Computed values

DFT (r2SCAN) run on zinc-blende BAs, V_B, q = -3 (remark: a lower structure may have been missed; this charge state may not be the stable one) finished: distance from the vacant site to As (the 4 nearest As) = 1.97 Å